According to r2SCAN+rVV10, Tl4CdI6 (thallium cadmium iodide) (space group P4/mnc, No. 128) has a maximum phonon frequency of 161 cm-1, a maximum longitudinal phonon frequency at the Gamma point of 160 cm-1, an average phonon wavenumber of 58 cm-1, a Θ_D from the first moment of the phonon DOS of 112 K, a maximum phonon gap of 43 cm-1 and a ZPVE of 10.8 meV per atom.

According to r2SCAN+SOC, Cu2SiSeS2 (space group Imm2, No. 44) (remark: The undoped crystal's own electrons and holes change the coefficient by 10 μV/K or more up to 10¹⁹ per cm³ at 600 K and up to 10²⁰ at 900 K, and the second set's often at heavier doping and lower temperature too. Those values, of which some even have their sign reversed, hang on the gap, and on giving electrons and holes the same relaxation time. r2SCAN usually makes a gap too narrow. HSE06 gives these bands a gap of 1.26 eV) has a σ/τ (undoped, 300 K) of 0.00026 ×10¹⁸ per Ω m s, a σ/τ (undoped, 600 K) of 0.090 ×10¹⁸ per Ω m s and a σ/τ (undoped, 900 K) of 0.78 ×10¹⁸ per Ω m s.